formula, case, method, remark, "core-level C 1s binding-energy shift (relative to C bonded to 2 H, O and C in gaseous Si(OEt)4) [eV]"
low-cristobalite SiO2 (101) facet terminated by single silanols at 4.9/nm², "C atom (in C4H11O3Si; bonded to 2 H, O and C; one of 2 alike) of the adsorbed product of the step O-Si(OEt)3* + H2O → O-Si(OH)(OEt)2* + EtOH (earlier: Si(OEt)4 binds at O-H and loses OEt as EtOH), θ = 0.61 nm⁻²", PBEsol ΔSCF on r2SCAN+rVV10 geometries, not checked against measurements; the product may have lower forms, 0.12